SiI3OC(CH3)(CHC(CH3)(O)) adsorbed on Si-terminated MnP-type RhSi(011) (axes b < a < c) / r2SCAN+rVV10//rev-vdW-DF2 (remark: the same calculation in rev-vdW-DF2 missed its lab check; a lower, chelated state may have been missed) / energy of adsorption (negative = exothermic): -2.78 eV / formation energy relative to CH$_4$(g), H$_2$O(g), SiH$_4$(g), HI(g) and H$_2$(g): 0.71 eV
SiMe3(NMe2) adsorbed on bare Ni(111), coverage 1.20 per nm², intact / vdW-DF2 (remark: the same calculation in r2SCAN+rVV10 missed its lab check) / adsorption energy, defined as E(adsorbate/surface) − E(surface) − E(free adsorbate): -0.64 eV
SiH4 adsorbed on Mo(110) precovered with 7.1 F per nm², 1.12 nm² cell / r2SCAN+rVV10//rev-vdW-DF2 (remark: the same calculation in rev-vdW-DF2 missed its lab check on clean surfaces; the layer rearranges into a higher form than its reference, and a lower one may exist; an adsorbed state may be short-lived; it may split as it lands) / energy of adsorption (negative = exothermic): -2.52 eV / ΔE$_{ads}$ relative to the clean surface (positive = weaker adsorption): 0.27 eV
Te(SiMe3)2 adsorbed on α-cristobalite SiO2(101) with 4.9 single silanols per nm², molecular adsorbate, areal density 0.61 nm⁻² / r2SCAN+rVV10 (remark: this method missed its lab check) / adsorption energy, defined as E(adsorbate/surface) − E(surface) − E(free adsorbate): -0.86 eV
SiH$_2$I$_2$ adsorbed on Si-terminated TiSi$_2$(111) (Strukturbericht C54) / rev-vdW-DF2 (remark: this method missed its lab check; a pose with a barely broken bond is lower; some starts fell apart, so it may be short-lived) / energy of adsorption (negative = exothermic): -0.52 eV / formation energy E$_f$ with respect to gaseous HI, SiH$_4$ and H$_2$: -1.86 eV
β-Si$_3$N$_4$(0001) surface bearing 6.0 OH and 6.0 NH per nm², with adsorbed H$_2$S, molecular adsorbate, areal density 0.67 nm⁻² / RPA+rSE@PBEsol//r2SCAN+rVV10 (remark: not checked against measurements; the surface is metastable, as it has a lower form) / adsorption energy, defined as E(adsorbate/surface) − E(surface) − E(free adsorbate): -0.30 eV
HBr adsorbed on bare wurtzite ZnO(10-10), coverage 0.75 per nm², intact / RPBE-D3//r2SCAN+rVV10 (remark: not checked against measurements; at best metastable, as a reacted form is lower in r2SCAN+rVV10) / adsorption energy, defined as E(adsorbate/surface) − E(surface) − E(free adsorbate): -0.51 eV
adsorbed HCl on tetragonal MoSi$_2$(112) (Si termination, 4.8 Cl/nm² preadsorbed), 1.24 nm² surface supercell / optB88-vdW//rev-vdW-DF2 (remark: the same calculation in rev-vdW-DF2 missed its lab check on clean surfaces) / energy of adsorption (negative = exothermic): -0.28 eV / ΔE$_{ads}$ relative to the clean surface (positive = weaker adsorption): 0.03 eV
CH3 adsorbed on Al/Ni-terminated NiAl(110) precovered with 8.5 CH3 per nm², 0.94 nm² surface supercell / rev-vdW-DF2 (remark: this method missed its lab check on clean surfaces) / energy of adsorption (negative = exothermic): -0.88 eV / ΔE$_{ads}$ relative to the clean surface (positive = weaker adsorption): 0.81 eV
SiH4 adsorbed on bare diamond(100), with symmetric dimers (2×1), coverage 0.99 per nm², intact / ωB97M-V//r2SCAN+rVV10 (remark: the same calculation in r2SCAN+rVV10 missed its lab check; at best metastable, as a reacted form is lower in r2SCAN+rVV10) / adsorption energy, defined as E(adsorbate/surface) − E(surface) − E(free adsorbate): -0.32 eV
Rh(acac)(CO)2 adsorbed on Rh(111) precovered with 6.4 CH3 per nm², 1.57 nm² cell, acac: acetylacetonate / r2SCAN+rVV10//rev-vdW-DF2 (remark: the same calculation in rev-vdW-DF2 missed its lab check on clean surfaces; the slab's lower magnetic state isn't used) / energy of adsorption (negative = exothermic): -2.90 eV / ΔE$_{ads}$ relative to the clean surface (positive = weaker adsorption): 1.05 eV
ZrCp(NMe2)3 adsorbed on bare Ir(111), molecular adsorbate, areal density 0.98 nm⁻² / r2SCAN+rVV10 (remark: this method missed its lab check; at best metastable, as a reacted form is lower in r2SCAN+rVV10) / adsorption energy, defined as E(adsorbate/surface) − E(surface) − E(free adsorbate): -3.48 eV